We ran DFT-HSE06 on Ag on Zn's site next to Ga on Zn's site in wurtzite ZnO [P63mc] (charge +1, spin 1/2, about C1 symmetry, nucleus: Ag with 4 O at 2.08 to 2.43 Å, part of the defect and with the most spin) (remark: transition-metal guests' couplings missed their lab check; the orbital term is left out, and may be large) and found that its smallest-magnitude principal value of the ¹⁰⁷Ag hyperfine tensor is 46.2 MHz, its principal ¹⁰⁷Ag hyperfine coupling constant of intermediate magnitude is 60.2 MHz, its principal ¹⁰⁷Ag hyperfine coupling constant of largest magnitude is 137 MHz and its A_iso,cp(¹⁰⁷Ag) is 16.5 MHz.